DFT results

extra O atom at an interstitial site near the amorphous Al2O3/amorphous SiO2 interface, 4.7 Å from interface 1 in a-Al2O3, coordinated by 2 Al and 1 O in the +1 charge state and by 3 Al in the -2 charge state
functional: HISS
remark: one site in one model; a metastable level in HSE06; includes a wider rearrangement of the stack; not converged with the cell's size; the same calculation in HSE06 missed its lab check
defect level (0/-1) above E_V of a-Al2O3: 3.04 eV